Calculated properties

formula; space group; theory; remark; result
ordered TiFeNiGa0.5Al0.5; P-4m2, #115; DFT-r2SCAN; -; "Im ε_inter at ħω = 0.5 eV 50; Im ε_inter at ħω = 0.75 eV 34; Im ε_inter at ħω = 1 eV 26; Im ε_inter at ħω = 1.25 eV 21; Im ε_inter at ħω = 1.5 eV 20; Im ε_inter at ħω = 2 eV 20"
K2GaI3; Immm; DFT-HSE06; -; calculated band gap 3.49 eV
SrSiTeO6; P-31c, #163; DFT-r2SCAN; -; B_0 122 GPa
cerium rhodium boride CeRh3B2; P6/mmm, #191; DFT-r2SCAN; -; density of states at the Fermi level 0.50 per eV per atom
terbium gallium garnet (Ga5Tb3O12); -; DFT-r2SCAN; 4f levels left out; calculated direct gap E_g^dir 4.17 eV
MgIrZn4 intermetallic; P6/mmm, #191; DFT-r2SCAN; -; "optical reflectivity R at 450 nm 52 %; optical reflectivity R at 550 nm 57 %; optical reflectivity R at 633 nm 65 %; optical reflectivity R at 650 nm 65 %"
tantalum niobium gallium carbide TaNbGaC; P-6m2, #187; DFT-r2SCAN; -; density of states at the Fermi level 0.40 per eV per atom
lanthanum nickel rhodium germanide La3Ni2Rh2Ge4; Immm, #71; DFT-r2SCAN; -; "average Bader volume of La 21.4 Å^3; average Bader volume of Ni 14.5 Å^3; average Bader volume of Rh 23.3 Å^3; average Bader volume of Ge 19.9 Å^3"
FeCrSc2Si2C; Cm, #8; DFT-r2SCAN; -; "G-modulus 79.4 GPa; Young's modulus 200 GPa; transverse contraction ratio 0.26; crystal density 4.45 g/cm3; inverse volume compressibility 138 GPa; universal elastic anisotropy index 0.67"
Pu2O9P2; Cmce, #64; DFT-r2SCAN; -; atomic volume 15.4 Å3/atom
Ce6PuO12; R-3; r2SCAN+U; -; "magnitude of the Ce spin magnetic moment with spin-orbit coupling 0.63 μ_B; magnitude of the Pu spin magnetic moment with spin-orbit coupling 3.39 μ_B; total spin moment (SOC included) 7.78 μB per formula unit"
Cr4Ti2Ge3C3; C2/c, #15; DFT-r2SCAN; -; "maximum integrated spin magnetization within an atomic sphere 1.64 μ_B; relative energy of the lowest-lying non-altermagnetic spin structure (lowest altermagnet taken as zero) -116 meV per magnetic atom"
Ca2AuGa4Al3 intermetallic; P-4m2, #115; DFT-r2SCAN; -; "Im ε_inter at ħω = 0.5 eV 21; Im ε_inter at ħω = 0.75 eV 25; Im ε_inter at ħω = 1 eV 30; Im ε_inter at ħω = 1.25 eV 31; Im ε_inter at ħω = 1.5 eV 33; Im ε_inter at ħω = 2 eV 23"
Zr5Zn3 intermetallic; P4/mmm, #123; DFT-r2SCAN; -; formation energy from the elements -0.23 eV/atom
barium palladium aluminum germanide Ba2Pd6AlGe; C2/m, #12; DFT-r2SCAN; -; formation energy from the elements -0.66 eV/atom
Y3Ag4Zn4 intermetallic; Immm, #71; DFT-r2SCAN; -; "optical reflectivity R at 450 nm 51 %; optical reflectivity R at 550 nm 68 %; optical reflectivity R at 633 nm 70 %; optical reflectivity R at 650 nm 71 %"
C15H14N2OS; P-1, #2; r2SCAN+rVV10; -; atomic volume 9.8 Å3/atom
Tl4RbBr2Cl3; Immm, #71; r2SCAN+rVV10; -; "ΔE_hull 32 meV per atom; atomization energy per atom 3.01 eV/atom; crystal density 5.67 g/cm3; formation energy E_f calculated with spin–orbit coupling (SOC) -1.223 eV/atom"
ScMgZrIr intermetallic; F-43m, #216; DFT-r2SCAN; -; "small-sphere absorption in water over the 400–700 nm range 11 μm²/μm³; small-sphere absorption in water over the 700–1350 nm range 5.4 μm²/μm³"
copper gallium phosphide Cu5GaP; P4/mmm, #123; DFT-r2SCAN; -; "small-sphere absorption in water over the 400–700 nm range 22 μm²/μm³; small-sphere absorption in water over the 700–1350 nm range 5.4 μm²/μm³"
HfZrTiPd4As4; Pm; DFT-r2SCAN; -; formation energy from the elements -0.84 eV/atom
LaKTeS; R3m, #160; r2SCAN+rVV10; -; atomic volume 33.2 Å3/atom
La3Ni4Zn4 intermetallic; Immm, #71; DFT-r2SCAN; -; "intraband plasma frequency 3.55 eV; root-mean-square Fermi velocity 3.97 ×10⁵ m/s; interconnect figure of merit ρλ 16.3 ×10⁻¹⁶ Ω m²; minimum unscreened plasma frequency 2.56 eV; max. plasma freq. 4.32 eV; resistivity scaling figure of merit ρλ for the best axis 11.5 ×10⁻¹⁶ Ω m²"
cesium iron fluoride CsFeF4; Pmma, #51; r2SCAN+U; -; B_0 49 GPa